DFT results

When the aqueous cleavage of the Si-O bond of Si(CH3)2-O in the ring Si(CH3)2O(SiH2O)2 (a cluster model of a low-k organosilicate) by HF (3 further explicit waters, etchant at 1 mol/L, associative path) is calculated with B3LYP-D4/C-PCM (remark: this method missed its lab check), the Gibbs energy rise at 25 °C (between the two points that set ωB97M-V's barrier) is 97.3 kJ/mol.